Simulation summary

formula & space group & case & theory & result \\
\hline
Sc8FeCu2 & C2/m & - & BEEF-vdW & DOS near EF (about ±0.4 eV) 0.881 states/eV per atom \\
HfPd₂Te₆ & #164 & - & TM & DOS near EF (about ±0.4 eV) 0.493 states/eV per atom \\
CaTiNbIr₂ & #119 & neutral vacant Nb site (Va_Nb), periodic cell with 25 atoms & v2-sregTM & DOS near EF (about ±0.4 eV) 0.711 states/eV per atom \\
Ru₃Ir₂Cu₂Al₃ & #2 & neutral vacant Ru site (Va_Ru) (14-fold site), periodic cell with 30 atoms & PBEsol & DOS near EF (about ±0.4 eV) 0.859 states/eV per atom \\
MnRh₄NiGa₂ & #123 & neutral vacant Ni site (Va_Ni), periodic cell with 32 atoms & PBEsol & DOS near EF (about ±0.4 eV) 0.816 states/eV per atom; DOS spin polarization near EF 15.36 %; net magnetic moment of the simulation cell (spin only) 20.51 μB; maximum atom-resolved spin moment 3.365 μB \\
vanadium ditelluride & #187 & Sb on the Te site (Sb_Te) (site 1 of 4), 12.5% Sb doping & r2SCAN+D3(BJ) & DOS near EF (about ±0.4 eV) 0.501 states/eV per atom; DOS spin polarization near EF 32.56 %; net magnetic moment of the simulation cell (spin only) 4.832 μB; maximum atom-resolved spin moment 1.706 μB \\
HfTiSe2Te2 & P3m1 & Sb substituting for Te (site 1 of 4), 1 in 12 & SCAN+rVV10 & DOS near EF (about ±0.4 eV) 0.368 states/eV per atom \\
Mn₃FeCo₄ & #123 & - & PBEsol & DOS near EF (about ±0.4 eV) 0.806 states/eV per atom; DOS spin polarization near EF 54.35 %; maximum atom-resolved spin moment 2.801 μB \\